Simulation summary

- orthorhombic La3Mn4Sn4 (Immm), u: 5.0, double counting: fixed, bands: pbesol, kelvin: 600: PBEsol+DMFT at 600 K with U = 5 eV and a fixed double counting, paramagnetic paramagnet's gap by DMFT 0.0 eV, paramagnet's largest lasting local moment along one axis by DMFT 3.73 μB, largest instantaneous local moment along one axis by DMFT 3.84 μB
- orthorhombic Ru3Al2Si4 (Cmcm), u: 7.2, j: 0.82, double counting: fixed, bands: pbesol, kelvin: 600: PBEsol+DMFT at 600 K with U = 7.2 eV, J = 0.82 eV and a fixed double counting, paramagnetic paramagnet's gap by DMFT 0.0 eV, mass enhancement by DMFT 1.11, electronic heat capacity coefficient γ by DMFT, per formula unit 5.9 mJ/(mol K²), paramagnet's largest lasting local moment along one axis by DMFT 0.04 μB, largest instantaneous local moment along one axis by DMFT 1.444 μB